First-principles data

TiMnSn4 [P6222] | r2SCAN meta-GGA | bulk modulus K: 67 GPa
orthorhombic titanium iron carbide Ti$_4$FeC$_3$ [Pmma] | r2SCAN meta-GGA | bulk modulus K: 162 GPa
orthorhombic Ni$_4$Ti$_7$SiB$_{12}$ [Pmmm] | r2SCAN meta-GGA | atomic volume: 9.3 Å³ per atom
rhombohedral Zn$_2$CuCoMgAs$_3$ [R$\bar{3}$m] | r2SCAN+rVV10 | highest magnetic moment on any atom: 1.59 μ_B | volume magnetization μ$_{0M}$: 0.00 T | unsigned degree of spin polarisation at E$_F$: 0.00 % | E(lowest non-FM order) − E(FM): -102 meV per magnetic atom
monoclinic VSnO$_3$F [P2$_1$] | r2SCAN+rVV10 | atomic volume: 11.4 Å³ per atom
orthorhombic Cs-Au compound Cs$_{35}$Au$_{36}$(120) slab [Pmm2] | r2SCAN meta-GGA | surface energy σ: 0.21 J m⁻²
rhombohedral titanium tantalum vanadium nitride Ti$_2$TaVN$_6$ [R3] | r2SCAN meta-GGA | computed electronic band gap: 1.17 eV
Cu4O [Pmma] | r2SCAN meta-GGA | net magnetic moment μ: 0.00 Bohr magnetons per atom
KTiF4 [Pnma] | r2SCAN+U | atomic volume: 15.5 Å³ per atom
ilmenite-type NbNaO$_3$ [R$\bar{3}$] | DFT (PBEsol) | net magnetic moment μ: 0.00 Bohr magnetons per atom
Co8Si [I4/mmm], double counting: fixed, bands: pbesol, kelvin: 600 | PBEsol+DMFT at 600 K with a fixed double counting, paramagnetic | paramagnetic DMFT band gap: 0.0 eV | DMFT mass enhancement: 2.04 | linear specific-heat coefficient γ (DMFT, per f.u.): 127.2 mJ/(mol K²) | max. long-lived local moment m$_z$ (DMFT, PM phase): 0.66 μ_B | largest equal-time local moment ⟨m_z²⟩^(1/2) from dynamical mean-field theory (DMFT): 1.57 μ_B
AlNbMoO7 [P2/c] | r2SCAN+rVV10 | atomic volume: 10.8 Å³ per atom
tetragonal U-Co-Ni compound U$_4$Co$_3$Ni(112) slab [P$\bar{4}$m2] | r2SCAN meta-GGA | WF: 3.83 eV
GaSiSb [P3] | r2SCAN+rVV10 | volumetric mass density: 4.71 g/cm^3 | formation energy ΔE$_{cp}$ relative to the most competing phases: 56 meV per atom | E$_{coh}$: 3.63 eV per atom | N(E$_F$): 0.03 per eV per atom
tetragonal barium hafnium oxide Ba$_3$Hf$_2$O$_7$ [I4/mmm] | r2SCAN meta-GGA | volumetric mass density: 7.70 g/cm^3 | formation energy ΔE$_{cp}$ relative to the most competing phases: -1 meV per atom | E$_{coh}$: 6.75 eV per atom
Zn3Si7P6 [I-43m] | r2SCAN, harmonic | minimum optical phonon frequency at q = 0 (r2SCAN, imaginary given as negative): 91 cm-1 | highest Γ-point phonon frequency without LO-TO splitting (r2SCAN): 510 cm-1 | r2SCAN frequency of the softest cell-doubling mode (imaginary shown as negative): 72 cm-1 | largest imaginary phonon frequency (r2SCAN, given as negative, 0 if none): 0 cm-1 | maximum phonon frequency (r2SCAN): 516 cm-1 | centre of gravity of the r²SCAN vibrational density of states: 300 cm-1